Calculated properties

Formula  System  Method  Remark  Result
surface-hydroxylated m-HfO2(-111) (2.3 OH_t and 2.3 OH_br per nm²)  Hf atom (in HfI2; bonded to 2 I, and to 3 O of the surface) of the adsorbed product of the step O-H* + O-HfI3* → (O)2HfI2* + HI (earlier: HfI4 binds at O-H and loses I as HI), adsorbed at a surface density of 0.76 × 10¹⁴ per cm²  PBEsol ΔSCF on r²SCAN+rVV10 geometries  not checked against measurements; the product may have lower forms; less sure for a transition metal in a compound  Hf 4f7/2 binding energy shift relative to Hf bonded to 4 I in gas-phase HfI4 -2.22 eV
silylated SiO2 (α-cristobalite, (101) face) with 2.4 –OSi(CH₃)₃ and 2.4 residual OH per nm²  Hf atom (in Cl3Hf; bonded to 3 Cl, and to O of the surface) of the adsorbed product of the step O-H* + HfCl4 → O-HfCl3* + HCl, adsorbed at a surface density of 0.61 × 10¹⁴ per cm²  PBEsol ΔSCF on r²SCAN+rVV10 geometries  not checked against measurements; one of several forms of this termination; the product may have lower forms; less sure for a transition metal in a compound  Hf 4f7/2 binding energy shift relative to Hf bonded to 4 Cl in gas-phase HfCl4 -1.58 eV